Computed values

With LAK, we obtain for AgF4Sb (P4/mmm) a calculated smallest direct gap of 2.361 eV. Calculations on AlN7Sc6 (I4/mmm) (at 6 GPa) with HSE yield a calculated smallest direct gap of 0.940 eV.